Calculations on Rb₂MgSnS₄ [C2] with r²SCAN+rVV10 yield an energy of formation of -1.2 eV/atom.